Simulation summary

tetragonal Hf-Pd-Bi compound HfPd$_6$Bi (P4/mmm) by DFT-r2SCAN -> modulus of the bismuth nuclear quadrupole coupling e²Qq/h 120 MHz, Bi NQR frequency ν$_{NQR}$ (highest line) 20.0 MHz
trigonal calcium magnesium zinc fluoride CaMgZnF$_6$ (P$\bar{3}$1c) by DFT-r2SCAN -> average electron effective mass 0.57 mₑ
triclinic C$_{14}$H$_{22}$I$_2$N$_2$O$_4$PtS$_2$ (P$\bar{1}$) by r²SCAN+rVV10 -> elastic modulus c$_{44}$ 9.6 GPa, elastic modulus c$_{55}$ 8.6 GPa, elastic modulus c$_{66}$ 7.4 GPa, elastic modulus c$_{14}$ -4.6 GPa, elastic modulus c$_{15}$ -2.5 GPa, elastic modulus c$_{16}$ -1.7 GPa
orthorhombic Y-Zr-Zn compound Y$_3$Zr$_2$Zn$_3$ (Immm) by DFT-r2SCAN -> elastic modulus c$_{11}$ 111 GPa, elastic modulus c$_{12}$ 49.5 GPa, elastic modulus c$_{13}$ 52.9 GPa, elastic modulus c$_{22}$ 143 GPa, elastic modulus c$_{23}$ 25.3 GPa, elastic modulus c$_{33}$ 144 GPa
K2CdSnCl6 (R3) by r²SCAN + SOC -> spin splitting of the valence band 0.00 meV, conduction-electron spin splitting 0.00 meV
triclinic C$_{10}$H$_{18}$Cu$_2$N$_4$O$_{10}$ (P$\bar{1}$) by r²SCAN+rVV10 -> in-plane hole effective mass 6.6 mₑ, m$_h$* (DOS) 6.9 mₑ, N$_V$ (300 K) 4.6e+20 cm^-3, separation of the two highest valence bands in the VBM spin channel 0.01 eV, E$_{VBM}$ − E$_{VBM}$(opposite spin) 0.45 eV
tetragonal NaCa$_2$C$_3$H (P4/mbm) by DFT-r2SCAN -> ΔE$_f$ -0.3 eV per atom
orthorhombic silver chromium fluoride AgCrF$_4$ (Cmmm) by r²SCAN+U -> Curie-Weiss temperature θ$_{CW}$ 29 K
hexagonal Zr-Pd-Zn compound ZrPd$_2$Zn$_3$ (P6/mmm) by DFT-r2SCAN -> reflectivity at 450 nm 54 %, reflectivity at 550 nm 51 %, reflectivity at 633 nm 53 %, reflectivity at 650 nm 54 %
Bi2MoO6 (Pbca) by r²SCAN + SOC -> spin splitting of the valence band 0.00 meV, valence-band spin-splitting strength α$_v$ 0.00 eV Å, conduction-electron spin splitting 0.00 meV, k-linear conduction-band spin-splitting coefficient 0.00 eV Å
CaTi2Bi2O (P4/mmm) by DFT-r2SCAN -> plasma energy ħω_p 1.59 eV, r.m.s. Fermi speed 2.99 ×10⁵ m/s, ρ$_0$ × λ 62.7 ×10⁻¹⁶ Ω m²
hexagonal cesium actinium fluoride Cs$_2$AcF$_6$ (P$\bar{6}$2m) by DFT-HSE06 -> computed E$_g$ 0.0 eV
monoclinic cesium neodymium samarium sulfide Cs$_3$Nd$_2$SmS$_6$ (C2/m) by DFT-HSE06 (remark: 4f levels left out) -> computed E$_g$ 3.0 eV
tetragonal VMoO$_5$ (vanadyl molybdate) (P4/n) by r²SCAN+U+rVV10 -> electron DOS effective mass 2.8 mₑ, 300 K effective density of conduction-band states N$_C$ 1.2e+20 cm^-3, energy of the next same-spin conduction band above the lowest conduction band 0.00 eV, hole effective mass m$_h$* 16 mₑ, m$_h$* (DOS) 27 mₑ, N$_V$ (300 K) 3.5e+21 cm^-3
rhombohedral barium tin niobium oxide Ba$_6$SnNb$_4$O$_{18}$ (R$\bar{3}$m), 119Sn Mössbauer spectroscopy by DFT-r2SCAN -> isomer shift (IS) at the Sn site relative to CaSnO$_3$ or SnO$_2$ 0.07 mm/s, Mössbauer quadrupole splitting of tin -0.07 mm/s, zz component of the Sn electric-field-gradient tensor in its principal axis system 0.84 ×10²¹ V/m², η$_Q$(Sn) 0.00
monoclinic IrPSeS$_3$ (C2/m) by r²SCAN+rVV10 -> avg. Bader vol. (Ir) 16.4 Å³, avg. Bader vol. (P) 11.9 Å³, avg. Bader vol. (Se) 24.2 Å³, avg. Bader vol. (S) 24.1 Å³